crystal	space group	system	method	remark	result
a free-standing (101) film of 8 cation layers cut from polar orthorhombic (Pca21) ZrO2	-	polar axis c, with 3 × (O replaced by 2 F) on each face per 37 Å² cell	LDA on r2SCAN+rVV10 geometries	not checked against measurements; includes the effect of the field from its faces' net charge; it may have no barrier to the lower form; only metastable	surface excess energy per unit area, averaged over the top and bottom surfaces and referenced to the crystal and free HF and H2O at 0 K -0.837 J/m^2; energy with respect to the bulk monoclinic (P21/c) phase and isolated HF and H2O molecules at 0 K -201.9 meV per cation; surface reaction energy for HF on the bare film, per O swapped for 2 F with H2O eliminated (negative if downhill) -2.206 eV
amorphous In-Ga-O with In:Ga = 2:1	-	In atom (bonded to 5 O; 2.97 Å from the defect) at an O vacancy holding one H (charge +1; as H on metal; the missing O was bonded to 1 In and 2 Ga; nearest metals Ga at 2.1 Å, Ga at 2.5 Å, In at 3.1 Å, Ga at 3.2 Å and Ga at 3.6 Å)	r2SCAN	not checked against measurements; a learned potential made the glass; without the cell's charged background, about 0.2 eV higher per unit of positive charge; with the core hole its sign may differ	initial-state In 1s core-level binding energy shift relative to the In average in the defect-free film -0.17 eV; initial-state In 1s core-level binding energy shift relative to the same atom in the defect-free structure -0.04 eV
an isolated pair of neutral Sr and Mo atoms	-	lowest electronic state found, relative to the separate atoms	scalar-relativistic PBE0	not checked against measurements	two-body interaction energy at 0.8 Å separation 492.1 eV; two-body interaction energy at 0.9 Å separation 311.6 eV; two-body interaction energy at 1 Å separation 198.7 eV; two-body interaction energy at 1.1 Å separation 127.1 eV; two-body interaction energy at 1.2 Å separation 82.30 eV; two-body interaction energy at 1.3 Å separation 53.84 eV
HfO2	Pca21	interstitial O, charge -1, spin 1/2, about C1 symmetry, nucleus: O with 3 Hf at 2.05 to 2.14 Å, 2.48 Å from the atom with the most spin	HSE06	this charge is never the stable one; the electron may be partly the host's own	Np↑ − Np↓ in the atom's PAW sphere 0.025 electrons
hydroxylated α-Al2O3(0001), with 15.3 bridging OH per nm²	-	reaction Ru(chd)(CO)3 → Ru(chd)(CO)2* + CO (neutral ligand's displacement; chd = 1,3-cyclohexadiene), 1.37 nm² cell	r2SCAN+rVV10	the saddle may be that of another motion	Bader charge on the reacting O atom in the transition state -1.44 e; Bader charge on the reacting Ru atom in the transition state 0.79 e; Bader charge on the reacting C atom in the transition state 1.16 e
EtOH adsorbed on bare θ-TaN(0001), ending in Ta	-	molecular adsorption, coverage 1.12 nm⁻²	r2SCAN+rVV10	this method missed its lab check; the surface is metastable, as it has a lower form; at best metastable, as a reacted form is lower in r2SCAN+rVV10	ΔE_ads (negative means binding) -1.20 eV
reaction ReBr4(g) + e⁻ → ReBr3⁺(g) + Br⁻(g) + e⁻	-	-	ωB97M-V//ωB97X-D3(BJ)	not checked against measurements	0 K thermochemical threshold energy 7.42 eV
ZrSi2-type LuGe2	-	after r2SCAN structural relaxation, unit cell with c < a < b	HSE06 + Boltzmann transport with a constant mean free path	the same calculation in r2SCAN missed its lab check; so anisotropic that a polycrystal's value can lie far from the mean	low-field Hall coefficient R0 for H ∥ a at T = 295 K 2.45 ×10⁻¹⁰ m³/C; normal Hall coefficient at 295 K (low field along b, negative for n-type conduction) 1.14 ×10⁻¹⁰ m³/C; 295 K low-field ordinary Hall coefficient (B along c, electrons negative, holes positive) 5.12 ×10⁻¹⁰ m³/C; orientationally averaged weak-field ordinary Hall coefficient at 295 K 2.90 ×10⁻¹⁰ m³/C
pristine (100) surface of TiN	-	reaction [C2H5O]* + Hf(NMe2)4 → NMe2* + [C2H5O]Hf(NMe2)3 (Hf(NMe2)4 = tetrakis(dimethylamido)hafnium) at a full inhibitor layer of ethanol (bound by EtOH → C2H5O* + ½ H2; 6.7 per nm²), surface cell area 1.78 nm²	optB88-vdW//r2SCAN+rVV10	not checked against measurements; from a constrained structure, not a true saddle	TS energy relative to separated reactants 3.66 eV; activation barrier from the adsorbed state 4.41 eV
a-InGaZnO4 at a low density of 5.24 g/cm³	-	In atom (with a share of the trapped electrons; neighbours O at 2.15, 2.26 and 2.30 Å; nearest metal In at 2.97 Å; 2.27 Å from the defect) at an O vacancy holding one H (charge -1; as H on metal; the missing O was bonded to 2 In and 2 Zn; nearest metals Zn at 2.1 Å, In at 2.2 Å, In at 2.3 Å, Zn at 2.3 Å and Ga at 3.4 Å)	r2SCAN ΔSCF	not checked against measurements; a learned potential made the glass; it may ionize in a larger cell; metals trap two of the electrons, and in HSE06 such forms are almost never as stable as charge +1; without the cell's charged background, about 0.2 eV higher per unit of positive charge	In 3d chemical shift in binding energy, referenced to the average of all In sites in the defect-free film -0.26 eV
the gas-phase dissociation i-Si4H10⁻ → SiH(SiH3)2⁻ + SiH3	-	-	ωB97M-V//ωB97X-D3(BJ)	not checked against measurements	energy of dissociation at 0 K 0.99 eV
the sixth transition state in the aqueous cleavage of the Si-N bond of Si(NH2)2F-NHSiH3 (a cluster model of silicon nitride) by HF with acetic acid	-	3 further explicit waters, etchant at 1 mol/L, its parts already together, associative path; at this point: Si-N breaks	B3LYP-D4/C-PCM	-	d(Si–N) for the bond to the leaving group 2.974 Å; imaginary-mode frequency νi (magnitude) 73 1/cm